tetragonal HfTiPt₉In (I4/mmm, #139); LDA (VWN); theoretical band gap: 0.00 eV
rutile SnO2 (P42/mnm); GGA-PBEsol; theoretical band gap: 0.92 eV [expt.: band gap 3.6 eV (bulk)]
trigonal Cs₂Li₄WO₆ (P3̄m1, #164); r²SCAN; theoretical band gap: 3.54 eV
trigonal Sr₃Cu₂Zn₂As₄ (P3̄m1, #164), +2.4% (0001) biaxial strain; HSE (remark: doubtful); theoretical band gap: 0.36 eV
Zr8W (I4/mmm); HSEsol; theoretical band gap: 0.00 eV
tetragonal ZrHfSi (I4/mmm, #139); N12-SX; theoretical band gap: 0.00 eV
hexagonal Hf₃Zr₃GeSi₂ (P6̄2m, #189), +1.5% equibiaxial strain in (112̄0), other strain components zero; HSE; theoretical band gap: 0.00 eV
orthorhombic zirconium triselenide (Cmcm, #63), -3% (010) biaxial strain; r²SCAN+D3(BJ); theoretical band gap: 0.00 eV [expt.: unstrained ZrSe3 (ZrSe3 type, P21/m): optical gap 1.25 eV]